DFT results

molybdenum at the coincidence-lattice interface of copper (111) with the (0001) face of β-phase Si3N4 (solute coverage 1 atom per 0.50 nm², 9:1 coincidence cell, 0° rotation, Si3N4 strained -0.3% and -0.3%) was studied in r2SCAN meta-GGA (remark: not checked against measurements; an idealized interface, with no sites tried inside the Si3N4; the fracture surfaces are metastable; the conductor would break within itself first; holds only for this coverage, as the guest rebuilds the face; includes a transfer of charge that parted faces wouldn't have), where its ΔE_seg (free surface) for a solute moving from a bulk Cu substitutional site onto the Si3N4 fracture surface, negative if bound equals -1.68 eV.

Within r2SCAN meta-GGA, an O atom (bonded to 2 In and 1 Ga; 3.29 Å from the defect) at interstitial H (charge -1; as a hydroxyl; nearest metals In at 2.6 Å, Zn at 2.8 Å, In at 2.8 Å, In at 2.9 Å and In at 3.0 Å) in amorphous oxide with a metal composition of In:Ga:Zn = 3:1:1 (remark: not checked against measurements; a learned potential made the glass; it may ionize in a larger cell; metals trap two of the electrons, and in HSE06 such forms are almost never as stable as charge +1; includes a lasting rearrangement of the glass; without the cell's charged background, about 0.2 eV higher per unit of positive charge; with the core hole its sign may differ) is found to have an O 1s XPS binding energy shift (initial-state approximation) referenced to the mean of all O sites in the defect-free film of 0.01 eV and a change in the atom's initial-state O 1s binding energy on introducing the defect of -0.20 eV.

an orthorhombic (Pca2_1) ZrO2(111) ferroelectric capacitor with Ru(0001) electrodes at zero bias (6 cation planes thick, hcp Ru strained to fit the film, abrupt single-domain model, polarization counted from cubic fluorite, with 1/2 O removed for each outermost cation at its top interface, polarized away from the top interface) was studied in TASK on r²SCAN+rVV10 geometries (remark: not checked against measurements), where its out-of-plane E-field in the film (negative if depolarizing) equals 2.9 MV/cm.

One triplet O2 molecule in a-SiOₓ (x = 1.5, Si44O66 model) (lowest-energy interstitial site of one cell, centre 2.99 Å from the nearest pristine host atom, shortest nonbonded contact O···O 2.93 Å, static configuration) was studied in r²SCAN+rVV10 (remark: the glass is a bond-switching model; the search can miss sites where the gas takes an electron or reacts), where its rigid-host harmonic ω_max of the guest equals 1630 1/cm, its 2nd highest harmonic normal-mode frequency of the gas species with the glass network fixed equals 110 1/cm, its 3rd highest harmonic normal-mode frequency of the gas species with the glass network fixed equals 90 1/cm, its 4th highest guest harmonic frequency in the frozen-host approximation equals 60 1/cm, its 5th highest guest harmonic frequency in the frozen-host approximation equals 60 1/cm and its 6th highest guest harmonic frequency in the frozen-host approximation equals 40 1/cm.

the gas-phase dissociation Si(GeH3)(NMe2)3 → Si(GeH3)(NMe2)2 + NMe2 was studied in B2GP-PLYP-D3(BJ)//ωB97X-D3(BJ) (remark: not checked against measurements), where its D_0 equals 3.99 eV.

Within HSE06 hybrid DFT, Hf on Zr's site next to Ti on Zr's site in monoclinic ZrO2 in P21/c (charge -1, spin 1/2, about C1 symmetry, nucleus: O with 1 Ti at 2.03 Å and 2 Zr at 2.04 to 2.11 Å, 2.03 Å from the atom with the most spin) is found to have a ¹⁷O A_iso of 4.50 MHz, a ¹⁷O anisotropic hfi parameter (A∥ − a)/2 of -1.79 MHz, a nuclear quadrupole coupling constant of ¹⁷O of -1.14 MHz, a quadrupolar asymmetry parameter η_Q of 0.60, a net unpaired spin inside the atomic Voronoi polyhedron of 0.012 electrons and a N_s↑ − N_s↓ in the atom's PAW sphere of -0.001 electrons.

Within r2SCAN meta-GGA, Pd on Y's site in rhombohedral YOF in R-3m (remark: the spin is unsure) is found to have a m_loc(Pd), q = 0, PAW-sphere projection of 0.56 μB and a m_loc(Pd), q = -2, PAW-sphere projection of 0.74 μB.

Within harmonic transition-state theory on r²SCAN+rVV10//rev-vdW-DF2, the reaction AlH2(hfac)* → AlH2* + hfac* on Al/Cu-terminated θ-CuAl2(101) (hfac: hexafluoroacetylacetonate) (remark: the same calculation in rev-vdW-DF2 missed its lab check on barriers; the surface itself rearranges; the saddle has no imaginary mode on a rigid slab; the barrier may be too low, as DFT didn't follow the whole path; DFT didn't follow the whole path) is found to have a log10 k_b (s⁻¹ per site, unit coverages) at 300 °C of 5.7.

Within r²SCAN on HSE06 geometries, a vacant nitrogen site adjacent to a beryllium-on-boron substitution in c-BN (charge +1, spin 1/2, about C3v symmetry, nucleus: B with 4 N at 1.55 to 1.57 Å, 2.57 Å from the atom with the most spin, mean of 3 alike, the higher in isotropic coupling's size of 2 such) (remark: in a test radical the isotropic part was over 25% off the all-electron value) is found to have an a_iso(¹¹B) of 3.76 MHz and a dipolar hyperfine coupling T of ¹¹B (A∥ = a_iso + 2T) of 0.75 MHz.

Within optB88-vdW//rev-vdW-DF2, the reaction CHCHCHCCHCH* → CHCHCCHCHC* + H* on Rh(100) (remark: the same calculation in rev-vdW-DF2 missed its lab check) is found to have a barrier height from the adsorbed reactant to the transition state of 0.73 eV.

Within HSE06 (partly with r²SCAN force constants) + T-matrix and Boltzmann transport, interstitial Li in rutile SnO2 in P42/mnm (charge +1, no free-carrier scattering, 1e20 defects/cm³) (remark: the same calculation in r2SCAN missed its lab check on dopants that give free carriers; the defect's scattering is probably a little low) is found to have a mean phonon-defect scattering rate at 1.5 THz (force-constant perturbation only) of 0.70 ns⁻¹, a mean phonon-defect scattering rate at 2 THz (force-constant perturbation only) of 2.8 ns⁻¹, a mean phonon-defect scattering rate at 3 THz (force-constant perturbation only) of 38 ns⁻¹, a mean phonon-defect scattering rate at 4 THz (force-constant perturbation only) of 27 ns⁻¹, a mean phonon-defect scattering rate at 6 THz (force-constant perturbation only) of 42 ns⁻¹ and a mean phonon-defect scattering rate at 8 THz (force-constant perturbation only) of 57 ns⁻¹.

the surface reaction Hf(N(CH3)2)3(NH)* → Hf(N(CH3)2)3* + NH* on HfN(100) with mixed Hf/N termination was studied in optB88-vdW//rev-vdW-DF2 (remark: the same calculation in rev-vdW-DF2 missed its lab check), where its barrier height from the adsorbed reactant to the transition state equals 2.09 eV.

P on Ge's site next to a vacancy of Ge in diamond-cubic Ge in Fd-3m (net spin 0 μB at charge -1 and 1 μB at charge -2) was studied in HSE06 hybrid DFT (remark: the spin is unsure; depends on the cell's size; such values missed their lab check), where its Franck–Condon energy E_FC in final charge state -1, from the ground-state geometry of initial charge state -2 equals 0.06 eV, its Huang–Rhys S of the final charge state -1 after a vertical transition at the geometry of charge state -2 equals 6.5, its effective vibrational quantum ħΩ at charge -1 along the generalized coordinate Q between charge states -1 and -2 equals 9 meV, its Franck–Condon energy E_FC in final charge state -2, from the ground-state geometry of initial charge state -1 equals 0.09 eV, its Huang–Rhys S of the final charge state -2 after a vertical transition at the geometry of charge state -1 equals 10 and its effective vibrational quantum ħΩ at charge -2 along the generalized coordinate Q between charge states -1 and -2 equals 9 meV.

Within rev-vdW-DF2//r²SCAN+rVV10, the reaction NiH2* → NiH2(g) at the added Ni atom (originally bonded to 4 Cl) on NiCl2(10-14) with one added NiCl2 unit (1.44 nm² cell) (remark: not checked against measurements; a state may be metastable; another spin state is close in energy; its electronic state is in doubt) is found to have an E_des(etch product) of 2.23 eV.

An ordered monolayer of the amine C8H19N (R-NH2 → RNH2*, R = octyl) on bare WC(0001), ending in W (Γ = 3.9 molecules nm⁻², 2/cell) was studied in BEEF-vdW on rev-vdW-DF2 geometries (remark: this kind of calculation missed its lab check; such changes were mostly too negative), where its ΔΦ equals -2.50 eV.

Within rev-vdW-DF2, the reaction IrCl3* → IrCl2* + Cl* on Ir(111) precovered with 15.5 Zn per nm² (1.03 nm² cell) (remark: this method missed its lab check on clean surfaces' barriers) is found to have a transition-state energy referenced to the vapor-phase reactant of -3.61 eV and a ΔE_TS relative to the clean surface (gas-phase reference for both) of 0.73 eV.